Calculated properties

- gaseous Co(OC6H5)(CO)2: ωB97M-V//ωB97X-D3(BJ) (remark: a ground state's spin is unsure) energy of the singlet relative to the triplet 16.3 kJ/mol
- gaseous CuOCl: ωB97M-V//ωB97X-D3(BJ) (remark: the singlet is spin-contaminated, so the true gap may be twice this) energy of the singlet relative to the triplet 40.3 kJ/mol
- gaseous Ni(tmeda)(CH3O)Cl, tmeda: tetramethylethylenediamine: PBE0-D3(BJ)//ωB97X-D3(BJ) energy of the singlet relative to the triplet 36.0 kJ/mol
- gaseous Ni(acac)2, acac: acetylacetonate: r2SCAN-D4//ωB97X-D3(BJ) (remark: a ground state's spin is unsure) energy of the singlet relative to the triplet -16.6 kJ/mol
- gaseous MoOCl2: PW6B95-D3(BJ)//ωB97X-D3(BJ) (remark: the singlet is spin-contaminated, so the true gap may be twice this) energy of the singlet relative to the triplet 25.4 kJ/mol
- gaseous Ru(tfac)2, tfac: trifluoroacetylacetonato: r2SCAN-D4//PBE0-D3(BJ) energy of the singlet relative to the triplet 64.0 kJ/mol
- gaseous Mo(SiH3O)2Cl2: r2SCAN-D4//ωB97X-D3(BJ) (remark: the singlet is spin-contaminated, so the true gap may be twice this) energy of the singlet relative to the triplet 41.3 kJ/mol
- gaseous IrO(acac)(CO), acac: acetylacetonate: ωB97M-V//ωB97X-D3(BJ) (remark: the singlet is spin-contaminated, so the true gap may be twice this; strong spin-orbit coupling is left out) energy of the singlet relative to the triplet 27.9 kJ/mol
- gaseous MoBr3Cl: ωB97M-V//ωB97X-D3(BJ) (remark: the singlet is spin-contaminated, so the true gap may be twice this) energy of the singlet relative to the triplet 33.8 kJ/mol
- gaseous MoHCl3: PBE0-D3(BJ)//ωB97X-D3(BJ) (remark: the singlet is spin-contaminated, so the true gap may be twice this) energy of the singlet relative to the triplet 37.9 kJ/mol
- gaseous Mo(OH)2Cl2: ωB97M-V//ωB97X-D3(BJ) (remark: the singlet is spin-contaminated, so the true gap may be twice this) energy of the singlet relative to the triplet 36.2 kJ/mol
- gaseous RuO(C2H5)Cp(CO): PBE0-D3(BJ)//ωB97X-D3(BJ) (remark: the singlet is spin-contaminated, so the true gap may be twice this) energy of the singlet relative to the triplet 10.4 kJ/mol
- gaseous WH2(SiH3)Cp: PW6B95-D3(BJ)//ωB97X-D3(BJ) (remark: a ground state's spin is unsure; strong spin-orbit coupling is left out) energy of the singlet relative to the triplet -5.3 kJ/mol
- gaseous Mo(SiH3)Cl3: PBE0-D3(BJ)//ωB97X-D3(BJ) (remark: the singlet is spin-contaminated, so the true gap may be twice this) energy of the singlet relative to the triplet 35.7 kJ/mol